Calculated properties

Formula; Space group; System; Theory; Remark; Total spin moment per cell [μB]; Maximum atom-resolved spin moment [μB]
Hf₂SnSiO₈; #119; gallium replacing silicon (GaSi), 1/4 substitution; PBEsol; doubtful: the moment doesn't fit the electron count, so bands are partly filled on this k-mesh; 0.889; 0.074
B₂AlN₃; #156; silicon replacing boron (SiB) (site 2 of 4), doped with 6.25% silicon; PBE; doubtful; 0.130; 0.018
Al₂NP; #160; neutral nitrogen self-interstitial (Nᵢ), 28 atoms/cell; PBEsol; doubtful: the moment doesn't fit the electron count, so bands are partly filled on this k-mesh; 0.547; 0.045
YScAlN3; P3m1; neutral N vacancy (next to 3 Sc and 3 Y), 24-atom cell; LDA; doubtful; 0.000; 0.000
MgBi2TiO6; R3; neutral Bi vacancy (site 2 of 2), 30-atom cell; revPBE; -; 0.996; 0.219
Pb₃ZrTi₂O₉; #99; fluorine replacing oxygen (FO) (site 6 of 6), 1/18 substitution; r2SCAN; doubtful; 0.250; 0.100
ZrGeO4; P4/nbm; In substituting for Ge, 1 in 4; r2SCAN; -; 1; 0.110
rock-salt MgS; Fm-3m; neutral Mg vacancy, 54-atom cell; r2SCAN; doubtful: the moment doesn't fit the electron count, so bands are partly filled on this k-mesh; 1.246; 0.089
hexagonal Na₃Bi; #194; neutral sodium vacancy (VNa) (11-fold site), 24 atoms/cell; r2SCAN; doubtful: the moment doesn't fit the electron count, so bands are partly filled on this k-mesh; 0.511; 0.043
SnSi3; P3m1; neutral Sn vacancy, 36-atom cell; PBE; doubtful: the moment doesn't fit the electron count, so bands are partly filled on this k-mesh; 1.154; 0.153
Ga2AlN3; P3m1; neutral Ga interstitial, 36-atom cell; PBE; -; 0.998; 0.228
dolomite (CaMgC₂O₆); -; gallium replacing carbon (GaC), 1/8 substitution; r2SCAN; -; 1; 0.182
ZnO; #216; neutral zinc vacancy (VZn), 32 atoms/cell; PBEsol; doubtful: the moment doesn't fit the electron count, so bands are partly filled on this k-mesh; 1.127; 0.130
Sc₂AlN₃; #139; neutral scandium vacancy (VSc), 30 atoms/cell; LDA; doubtful; 0.411; 0.096
Al₄PAs₃; #160; selenium replacing phosphorus (SeP), 1/4 substitution; r²SCAN0; doubtful; 0.000; 0.000
ZrPtS4; P3m1; Nb substituting for Zr, 1 in 4; PBE+D3(BJ); doubtful; 0.333; 0.145